DFT results

GW (G0W0 from r2SCAN) gives the (010) Ag2CdSiSeTe3 surface (Cm, No. 8) (slab thickness = 4.4 Å) a calculated band gap of 3.76 eV.
GGA-PBEsol gives CaLaPtSi (calcium lanthanum platinum silicide) (Pm, No. 6) a calculated band gap of 0.00 eV.
GGA-PBEsol gives a (010) slab of HfVO4 (hafnium vanadium oxide) (P2/c, No. 13) (slab thickness = 5.1 Å) a calculated band gap of 0.00 eV.
HISS+SOC gives the (100) surface of Y2Pt2Sn (P4/mbm) (11.4 Å film) a calculated band gap of 0.00 eV.
GGA-PBEsol predicts that K2CdSiTe4 (I-42m, No. 121) has a calculated band gap of 0.92 eV.
HSEsol gives zinc monoselenide (R3m, No. 160) a calculated band gap of 2.23 eV. Experiment gives ZnSe (F-43m) a band gap of 2.7 eV (p-type).
r²SCAN gives a (010) slab of MgHgS2 (magnesium mercury sulfide) (Pmc2_1, No. 26) (slab thickness = 7.0 Å) a calculated band gap of 2.07 eV.
HSE12 gives a (10-10) slab of PdNiF6 (palladium nickel fluoride) (R-3, No. 148) (slab thickness = 7.1 Å) a calculated band gap of 1.17 eV.
GGA-PBEsol gives a (10-10) slab of Mg-Fe-Ga compound Mg2FeGa3 (P6_3/mmc, No. 194) (slab thickness = 9.0 Å) a calculated band gap of 0.00 eV.
optB88-vdW gives a (10-10) slab of Y-Rh-In-Al compound Y3RhIn2Al3 (P-62m, No. 189) (slab thickness = 12.3 Å) a calculated band gap of 0.00 eV.
DD-RSH-CAM predicts that SnSi5N8 (F-43m) has a calculated band gap of 5.40 eV.
B1WC gives GaAlS2Se (Cmc21) a calculated band gap of 2.39 eV.
HSE predicts that Pb3Sn2Se2Te3 (C2/m, No. 12) has a calculated band gap of 0.44 eV.
HSE gives the (100) surface of Ca2ZrO4 (Pbam) (14.2 Å film) a calculated band gap of 3.73 eV.
HSE predicts that the (110) surface of TaMnCo2 (Fm-3m) (4.2 Å film) has a calculated band gap of 0.00 eV.
DFT-LDA gives discandium carbide (R-3m, No. 166) a calculated band gap of 0.00 eV.
GGA-PBEsol gives a (101) slab of Hf2TaGe2 (hafnium tantalum germanide) (P4/mbm, No. 127) (slab thickness = 9.8 Å) a calculated band gap of 0.00 eV.
GGA-PBEsol gives a (100)-cut slab of Ta-Cr compound Ta4Cr (roughly 7 Å in thickness, a {210} face of the cubic parent, outermost tantalum substituted with hafnium) a calculated band gap of 0.00 eV.
HISS+SOC gives a (110) slab of Ca-Au-Ga compound Ca2AuGa (P4/mmm, No. 123) (slab thickness = 5.0 Å) a calculated band gap of 0.00 eV.
r²SCAN predicts that the (110) Ti6C3O2 surface (C2/m, No. 12) (slab thickness = 4.3 Å) has a calculated band gap of 0.00 eV.
HSE gives strontium orthogermanate (I4/mmm, No. 139) a calculated band gap of 4.63 eV.
HSE12 gives a (001) slab of Rh-Pt compound Rh2Pt (I4/mmm, No. 139) (slab thickness = 11.5 Å) a calculated band gap of 0.00 eV.
HSE predicts that LaNiAgSi2 (lanthanum nickel silver silicide) (P4/nmm, No. 129) has a calculated band gap of 0.00 eV.
r2SCAN+rVV10 gives a (001) slab of Mn-Fe compound Mn3Fe4 (I4/mmm, No. 139) (slab thickness = 9.8 Å) a calculated band gap of 0.00 eV.
GW (G0W0 from HSE06) gives Li2MgZrSe2S2 (P2/m, No. 10) a calculated band gap of 1.85 eV.
GGA-PBEsol gives the (010) surface of Fe2Co2Al7 (C2/m) (7.4 Å film) a calculated band gap of 0.00 eV.
r2SCAN+SOC predicts that RhPtPd4 (C2/m) has a calculated band gap of 0.00 eV.
GGA-PBEsol gives the (110) Ti2Nb2CN3 surface (P4mm, No. 99) (slab thickness = 8.7 Å) a calculated band gap of 0.00 eV.
HSE12s predicts that a (10-11) slab of Cu2Ni3Ge2 (copper nickel germanide) (R-3m, No. 166) (slab thickness = 10.1 Å) has a calculated band gap of 0.00 eV.
HISS gives the (010) surface of Nb3Mo2Ru (Cmmm) (20.2 Å film) a calculated band gap of 0.00 eV.
rSCAN predicts that the (11-20) K2Pb2AsSb surface (P3m1, No. 156) (slab thickness = 8.8 Å) has a calculated band gap of 0.39 eV.
PBEsol+DMFT gives Rb2NbCl6 (rubidium niobium chloride) (Fm-3m, No. 225) a calculated band gap of 0.00 eV.